Computed values

Calculations on AgKS in Cmcm, #63 with r2SCANh (remark: without LO-TO splitting) yield a highest optical phonon frequency at Γ of 331 cm-1.
Calculations on SiBCP in P3m1 with HSE06 hybrid DFT yield a calculated VBM–CBM gap of 2.04 eV.